Simulation summary

r²SCAN run on Ta₈Ir (I4/mmm) (remark: 64% if the elements aren't told apart) finished: share of the equilibrium shape on its main form of face = 39.3 %
r²SCAN run on Ti₆VGa₅ (P2/m) (remark: 67% if the elements aren't told apart) finished: share of the equilibrium shape on its main form of face = 28 %
r2SCAN+rVV10 run on BiIn₄Te₃ (I4/mmm) (remark: 50% if the elements aren't told apart) finished: share of the equilibrium shape on its main form of face = 26 %
r²SCAN run on Fe₈Co₂Ge (P1̄) (remark: 38% if the elements aren't told apart) finished: share of the equilibrium shape on its main form of face = 10 %
r2SCAN+rVV10 run on Ag₈Au₃ (C2/m) (remark: 56% if the elements aren't told apart) finished: share of the equilibrium shape on its main form of face = 30 %
r2SCAN+rVV10 run on Ni₅Rh₆ (P1̄) (remark: 71% if the elements aren't told apart) finished: share of the equilibrium shape on its main form of face = 18 %
r²SCAN run on YTh₄ (Immm) (remark: 55% if the elements aren't told apart) finished: share of the equilibrium shape on its main form of face = 31 %
r2SCAN+rVV10 run on BaLa₃Te₄ (Cmmm) (remark: 100% if the elements aren't told apart) finished: share of the equilibrium shape on its main form of face = 67 %
r²SCAN run on YTh₃ (C2/m) (remark: 65% if the elements aren't told apart) finished: share of the equilibrium shape on its main form of face = 35 %
r2SCAN+rVV10 run on TiNi3Al2 (P-3m1) (remark: 92% if the elements aren't told apart) finished: share of the equilibrium shape on its main form of face = 47 %
r²SCAN run on Sc₃IrCu₂ (P3̄m1) (remark: 54% if the elements aren't told apart) finished: share of the equilibrium shape on its main form of face = 27 %
r²SCAN run on MgTa2Ru3 (P-3m1) (remark: 48% if the elements aren't told apart) finished: share of the equilibrium shape on its main form of face = 27 %
r²SCAN run on Mn₅Co₃ (Cmmm) (remark: 47% if the elements aren't told apart) finished: share of the equilibrium shape on its main form of face = 30 %
r2SCAN+rVV10 run on BiIn2Te3 (Immm) (remark: 37% if the elements aren't told apart) finished: share of the equilibrium shape on its main form of face = 27 %
r²SCAN run on Fe₆CoGe (I4/mmm) (remark: 56% if the elements aren't told apart) finished: share of the equilibrium shape on its main form of face = 38 %
r2SCAN+rVV10 run on Sc3TiN4 (Cmmm) (remark: 100% if the elements aren't told apart) finished: share of the equilibrium shape on its main form of face = 67 %
r²SCAN run on V₁₂FeGe₃ (Pmmm) (remark: 52% if the elements aren't told apart) finished: share of the equilibrium shape on its main form of face = 17 %
r²SCAN run on Sc₅ZrN₆ (C2/m) (remark: 100% if the elements aren't told apart) finished: share of the equilibrium shape on its main form of face = 67 %
r²SCAN run on Li₃Pu₂Rh₄ (I4/mmm) finished: share of the equilibrium shape on its main form of face = 53 %, flatness of the equilibrium shape = 2.25, elongation of the equilibrium shape = 1, formation energy of a 5 nm particle = -0.227 eV per atom
r²SCAN run on ordered In₀.₅Ga₁.₅O₃ (Cm) finished: share of the equilibrium shape on its main form of face = 47 %
r2SCAN+rVV10 run on Ag₁₃Ga₂ (P1̄) (remark: 51% if the elements aren't told apart) finished: share of the equilibrium shape on its main form of face = 14 %
r²SCAN run on TaNb₅C₆ (C2/m) (remark: 100% if the elements aren't told apart) finished: share of the equilibrium shape on its main form of face = 67 %
r2SCAN+rVV10 run on Ag₃Au₄ (Immm) (remark: 53% if the elements aren't told apart) finished: share of the equilibrium shape on its main form of face = 27 %
r2SCAN+rVV10 run on Ga₂BiSb (I4̄2d) (remark: 55% if the elements aren't told apart) finished: share of the equilibrium shape on its main form of face = 41 %
PBEsol run on NbNi₂Se₃ (P2₁/m) finished: share of the equilibrium shape on its main form of face = 84 %, flatness of the equilibrium shape = 10.61, elongation of the equilibrium shape = 1.45
r2SCAN+rVV10 run on Sc₄SiSe₃ (I4/mmm) (remark: 88% if the elements aren't told apart) finished: share of the equilibrium shape on its main form of face = 57 %
r²SCAN run on Fe₂CoAl (P4/nmm) (remark: 47% if the elements aren't told apart) finished: share of the equilibrium shape on its main form of face = 29 %
r²SCAN run on ZnRuO4 (P2/c) finished: share of the equilibrium shape on its main form of face = 24 %, mean surface energy of the equilibrium shape = 0.668 J/m², formation energy of a 5 nm particle = -1.067 eV per atom, sphericity of the equilibrium shape = 0.91
r²SCAN run on NbW₃Mo₂ (Imma) (remark: 63% if the elements aren't told apart) finished: share of the equilibrium shape on its main form of face = 39 %
r2SCAN+rVV10 run on Fe₇Al (I4/mmm) (remark: 27% if the elements aren't told apart) finished: share of the equilibrium shape on its main form of face = 17 %
r²SCAN run on C₄H₄N₈ (P2₁/c) finished: share of the equilibrium shape on its main form of face = 64 %, elongation of the equilibrium shape = 1.09
r2SCAN+rVV10 run on Sc₄Bi₃Te (Cmmm) (remark: 100% if the elements aren't told apart) finished: share of the equilibrium shape on its main form of face = 68 %